First-principles data

* NbCd3 (Pm-3m): RPBE (remark: doubtful: it includes the strain energy of another functional's geometry) formation energy from the elements 0.21 eV per atom